An In atom (neighbours O at 2.04, 2.14, 2.28, 2.41 and 2.58 Å; H at 1.78 Å; nearest metal In at 3.14 Å; 1.78 Å from the defect) at an O vacancy holding one H (charge -1; as H on metal; the missing O was bonded to 2 In and 1 Zn; nearest metals Zn at 1.4 Å, Ga at 1.5 Å, In at 2.4 Å, Zn at 2.9 Å and Zn at 3.5 Å) in a-InGaZnO4 cooled at a rate of 3 × 10¹² K/s was studied in HSE06 on r2SCAN geometries (remark: such values missed their lab check, which had only other elements; a learned potential made the glass; metals trap two of the electrons, and in HSE06 such forms are almost never as stable as charge +1), where its quadrupole coupling C_Q of ¹¹⁵In equals -340 MHz and its field-gradient asymmetry η equals 0.82.